First-principles data

Calculations on HfTaN2 (space group Pbcm) with r²SCAN yield an elastic constant (C11) of 596 GPa, an elastic constant (C12) of 180 GPa, an elastic constant (C13) of 161 GPa, an elastic constant (C22) of 600 GPa, an elastic constant (C23) of 162 GPa and an elastic constant (C33) of 604 GPa.
Calculations on BaAgZn (space group P63/mmc, hexagonal) with r²SCAN (remark: metallic, and in good metals electrons carry most of the heat) yield a bulk over shear modulus of 4.02, a longitudinal sound speed of 2.77 km/s, a transverse sound speed of 1.20 km/s, a mean sound speed of 1.35 km/s, a Debye temperature of 131 K and a minimum lattice thermal conductivity of 0.31 W/(m K).
With r²SCAN+U+rVV10, we obtain for KMnPuCl6 (space group P-31c) a volume of 29 Å³ per atom.
With r²SCAN, we obtain for MgVB14 (space group Imma, orthorhombic) a bulk modulus of 204 GPa.
Calculations on IrPtCuGa (space group F-43m, cubic) with r²SCAN yield a mean Bader charge (Ir) of -0.61 e, a mean Bader charge (Pt) of -0.65 e, a mean Bader charge (Cu) of 0.36 e and a mean Bader charge (Ga) of 0.90 e.
Calculations on SrSbTe2F (space group P4/nmm, tetragonal) with r²SCAN+rVV10 yield a mean Bader charge (Sr) of 1.61 e, a mean Bader charge (Sb) of 0.59 e, a mean Bader charge (Te) of -0.66 e and a mean Bader charge (F) of -0.87 e.
Calculations on Ca3Sb4 (space group Cmcm, orthorhombic) with r²SCAN+rVV10 yield a formation energy of -0.9 eV per atom.
With r²SCAN, we obtain for Ba2SrZn2 (space group Cmmm, orthorhombic) (remark: metallic, and in good metals electrons carry most of the heat) a bulk over shear modulus of 1.93, a longitudinal sound speed of 2.27 km/s, a transverse sound speed of 1.25 km/s, a mean sound speed of 1.40 km/s, a Debye temperature of 120 K and a minimum lattice thermal conductivity of 0.22 W/(m K).